First-principles data

| compound | space group | functional | computed bandgap energy [eV] |
|---|---|---|---|
| Ta₆AlGaP | P6̄ | HSE06 | 0.00 |